Calculated properties

| compound | case | method | remark | ionisation energy (from the bulk band edge, face with the higher vacuum level) [eV] | ionisation energy (from the bulk band edge, face with the lower vacuum level) [eV] |
|---|---|---|---|---|---|
| a free-standing (100) film of 6 cation layers cut from polar orthorhombic (Pca21) HfO2 | polar axis c, with 1 NH3 taken up on each face per 25 Å² cell | HSE06 on r2SCAN+rVV10 geometries | this method missed its lab check; sensitive to the arrangement of H; the k-mesh can miss a band edge | 7.47 | 6.24 |